[HSE] VZnGa2 (I-4m2, No. 119): mean density of states in a window of roughly ±0.2 eV centred on EF = 0.328 states/eV per atom, mean magnitude of the group velocity on the Fermi surface = 5.507 10⁵ m/s
[HSE] CaMnRuSi2(100) surface (I-4m2, No. 119), 6.0 Å film: mean density of states in a window of roughly ±0.2 eV centred on EF = 0.413 states/eV per atom, maximum local spin moment = 4.016 μB
[r²SCAN] In3Ga3N5As (Cm, No. 8): lattice parameter along the a axis = 13.10 Å, cell length b = 3.447 Å, cell length c = 8.397 Å
[MACE-MPA-0 (machine-learned potential)] RhInBi(110) surface (F-43m, No. 216), 16.0 Å film: surface energy γ = 0.6 J/m²
[PET-OMAD-S (machine-learned potential)] RhAuCuZn (F-43m), (110) surface, 6.4 Å film: surface energy γ = 1.5 J/m²
[r2SCAN+rVV10] ordered Mg0.25Cd0.75S0.5Se0.5 (Fmm2, No. 42), S-site Cl, 1 in 8: calculated largest eigenvalue gap in the neighborhood of the Fermi level = 1.660 eV, calculated E_gap (HOMO-LUMO) = 0.000 eV
[GGA-PBEsol] Cs2KIrBr6 (Fm-3m, No. 225): calculated largest eigenvalue gap in the neighborhood of the Fermi level = 1.507 eV, calculated E_gap (HOMO-LUMO) = 1.507 eV
[GGA-PBEsol] PdNi2Si4 (R-3m, No. 166), Si-site Al (9-fold site), 1 in 16: substitution energy = -0.3 eV
[GGA-PBEsol] W2AlGe3 (Amm2, No. 38): average volume per atom = 15 Å3/atom
[LDA] V3Ag2SbS6 (P31m, No. 157), S-site P (3-fold site), 1 in 18 (remark: doubtful: it includes the strain energy of another functional's geometry): substitution energy = 1.5 eV
[r2SCAN+rVV10] SnPtO4 (C2/m, No. 12), two-dimensional structure, 1 layer: conduction band minimum below the vacuum level = 5.2 eV
[GGA-PBEsol] Mn2Ni3Si (P6_3/mmc, No. 194), Si-site Zn, 1 in 6: mean density of states in a window of roughly ±0.4 eV centred on EF = 0.707 states/eV per atom, degree of spin polarisation around EF = -23.96 %, M_tot per cell = 47.8 μB, maximum local spin moment = 3.507 μB
[HISS] In3Te4 (R-3m, No. 166), In-site Nb (site 1 of 2), 1 in 12: mean density of states in a window of roughly ±0.4 eV centred on EF = 0.302 states/eV per atom
[optB88-vdW] δ-Pd2Al3 (P-3m1, No. 164), Al-site Pb (11-fold site), 1 in 27 (remark: doubtful: it includes the strain energy of another functional's geometry): substitution energy = 1.8 eV
[vdW-DF3-opt1] TiMoGe4, (110) slab, about 8 Å thick (on the ordered crystal's own axes): E_vac − EF = 4.4 eV
[HSE] ordered In0.25Ga0.5Al0.25P (I-4, No. 82): calculated largest eigenvalue gap in the neighborhood of the Fermi level = 2.344 eV, calculated E_gap (HOMO-LUMO) = 2.344 eV
[r²SCAN] tetrataenite (NiFe), Ni-site vanadium, 25% V (remark: doubtful): lattice parameter along the a axis = 2.546 Å, cell length c = 3.551 Å, average of the 12 shortest interatomic distances from the doping site = 2.534 Å, per-atom volume change ΔV/V0 = 3.145 %
[PBEsol+SOC] CeTiGe(100) surface (P4/nmm, No. 129), 8.0 Å film: mean density of states in a window of roughly ±0.2 eV centred on EF = 2.847 states/eV per atom, maximum local spin moment = 0.940 μB, magnitude of the largest atomic orbital magnetic moment = 0.852 μB
[r²SCAN] Hf2Nb2CN2 (C2), B substituting for C, 1 in 5: lattice parameter along the a axis = 6.352 Å, cell length b = 8.982 Å, cell length c = 4.448 Å, average of the 6 shortest interatomic distances from the doping site = 2.267 Å, per-atom volume change ΔV/V0 = 0.654 %
[BEEF-vdW] MgGa5 (C2/m, No. 12) (remark: doubtful: it includes the strain energy of another functional's geometry): formation enthalpy = 0.0 eV/atom
[r²SCAN] LaAuAs(11-20) surface (P3m1, No. 156), 8.8 Å film: mean density of states in a window of roughly ±0.2 eV centred on EF = 0.327 states/eV per atom
[HSE] BaBiSe3 (P-1), neutral Se vacancy (4-fold site), 30-atom cell, from the pure elements (remark: doubtful: it includes the strain energy of another functional's geometry): defect formation energy = 0.6 eV
[evGW0@r2SCAN] ordered In0.25Ga0.75As (Amm2, No. 38): calculated band-gap energy = 1.0 eV; vs measured: In0.25Ga0.75As (alloy, F-43m): band gap 1.18 eV (film, strained on GaAs, optical measurement)
[PET-OMat-S (machine-learned potential)] Ta4Co5IrAl6 (Fmm2, No. 42): average volume per atom = 14 Å3/atom